{"formula": "amorphous multicomponent oxide with In, Ga and Zn cations in a mole ratio of 2:1:3", "case": "O atom (neighbours Ga at 1.79 Å (which has 4 O), In at 2.15 Å (6 O), In at 2.16 Å (6 O); 3.67 Å from the defect) at an O vacancy (charge 0; the missing O was bonded to 1 In and 2 Zn; nearest metals In at 1.2 Å, Zn at 2.3 Å, Zn at 2.4 Å, In at 3.0 Å and Zn at 3.1 Å)", "xc": "r2SCAN ΔSCF", "remark": "not checked against measurements; a learned potential made the glass; includes a lasting rearrangement of the glass", "XPS chemical shift ΔEb of the O 1s level relative to its mean in the defect-free film [eV]": 0.01}
{"formula": "MoOF4 + H2 → MoH(OH)F4 (addition, gas phase)", "xc": "ωB97X-D3(BJ)", "distance between the formerly bonded H atoms in the product [angstrom]": 3.47, "product-state H–H bond order from Mayer analysis (bond broken in the reaction)": 0.00, "length of the newly formed Mo–H bond in the product [angstrom]": 1.64, "BO_Mayer(Mo–H) of the new bond in the product": 0.92, "length of the newly formed H–O bond in the product [angstrom]": 0.98, "BO_Mayer(H–O) of the new bond in the product": 0.92}
{"formula": "Al–O bond rupture upon HF2⁻ attack on the Al-silicate model compound Al(OH)2(H2O)-OSi(OH)3 in aqueous media", "case": "3 further explicit waters, etchant at 1 mol/L, a path on which the metal first binds the new group", "xc": "LC-ωPBE-D3(BJ)/SMD//B3LYP-D4", "remark": "this method missed its lab check; in ωB97M-V/SMD it lies below a neighboring minimum, so is no barrier from that side; includes the metal's uptake of water; the metal may hold too few waters; forms with a further bridge, which can be much lower, were left out", "G_rel of the 4th TS (Al–O bond-breaking step, 25 °C, separated reactants as reference) [kJ mol⁻¹]": -37.1}
{"formula": "gas-phase dissociative ionization e⁻ + TiCl(OMe)2 → TiCl(OMe) + OCH3⁺ (rearranged) + 2 e⁻", "xc": "ωB97M-V//ωB97X-D3(BJ)", "remark": "not checked against measurements", "minimum energy thermochemically required for the reaction at 0 K [eV]": 11.67}
{"formula": "aqueous cleavage of the Ge-N bond of Ge(OH)3-NHGeH3 (a cluster model of germanium oxynitride) by H3PO4", "case": "3 further explicit waters, etchant at 1 mol/L, associative path", "xc": "r2SCAN-D4/SMD//B3LYP-D4", "remark": "this method missed its lab check", "Gibbs free energy barrier at 25 °C (largest rise from the reactants or any preceding minimum) [kJ mol⁻¹]": 44.7, "log10 of the Eyring rate constant per bond (s⁻¹) at 25 °C and 1 M etchant": 5.0}
{"formula": "free-standing HfO2 slab (parent phase: tetragonal P42/nmc, orientation: (101), cation layers: 5)", "case": "indexed on a 3.6 × 3.6 × 5.2 Å cell, with 4 × (O replaced by NH) on each face per 45 Å² cell", "xc": "r2SCAN+rVV10", "remark": "not checked against measurements; it may have no barrier to the lower form; sensitive to the arrangement of H; only metastable; the k-mesh can miss a band edge", "electron affinity from the bulk CBM, averaged over both surfaces [eV]": 0.86}
{"formula": "dissociation of an isolated SbF2 molecule into SbF and F⁻ upon capture of a free electron", "xc": "ωB97M-V//ωB97X-D3(BJ)", "remark": "not checked against measurements", "minimum energy thermochemically required for the reaction at 0 K [eV]": 1.17}
{"formula": "O-site vacancy in 1:2 Ga:Zn amorphous oxide (cation atomic ratio)", "case": "156-atom sample no. 4, Fermi level at the conduction band minimum, against ½O2", "xc": "DFT-r2SCAN", "remark": "a learned potential made the glass; not checked against measurements", "E_f + Em (lowest formation energy, long-range migration barrier), q = +2 [eV]": 4.48}
{"formula": "amorphous In-Zn oxide (In:Zn = 1:2)", "case": "O atom (neighbours Zn at 1.99 Å (which has 4 O), Zn at 1.99 Å (4 O), Zn at 1.99 Å (4 O), In at 2.28 Å (6 O); H at 2.17 Å; 2.17 Å from the defect) at interstitial H (charge 0; as H on metal; nearest metals Zn at 1.7 Å, In at 2.0 Å, Zn at 2.3 Å, In at 2.8 Å and In at 2.9 Å)", "xc": "HSE06 on r2SCAN geometries", "remark": "a learned potential made the glass; the structure isn't a minimum in HSE06; this form is never the stable one in HSE06", "A_iso(¹⁷O) [MHz]": -37.0, "smallest-magnitude ¹⁷O A-tensor principal component [MHz]": -5.0, "intermediate-magnitude ¹⁷O A-tensor principal component [MHz]": -5.0, "largest-magnitude ¹⁷O A-tensor principal component [MHz]": -100}
{"formula": "TaCl5 adsorbed on bare α-quartz SiO2(0001), closed by siloxane bridges", "case": "coverage 0.70 per nm², intact", "xc": "ωB97M-V//r2SCAN+rVV10", "remark": "not checked against measurements", "adsorption energy (negative if bound) [eV]": -0.49}
{"formula": "an O vacancy in amorphous InGaZnO4 of low density (4.75 g/cm³)", "case": "mean over samples, Fermi level at the conduction band minimum, against ½O2", "xc": "HISS", "remark": "a learned potential made the glass; not checked against measurements", "E_f + Em (lowest formation energy, long-range migration barrier), q = +2 [eV]": 5.40}
{"formula": "an O vacancy near the interface of amorphous HfO2 on amorphous Al2O3", "case": "0.1 Å into the amorphous Al2O3 from interface 1, total charge 0, reaction: the O vacancy + H2 → 2 H on its cations", "xc": "DFT-HSE06", "remark": "one path at one site in one model; not checked against measurements", "initial-state energy relative to the isolated neutral site and gas-phase H2 [eV]": -0.18, "EFS relative to neutral site + H2(g) [eV]": -1.39}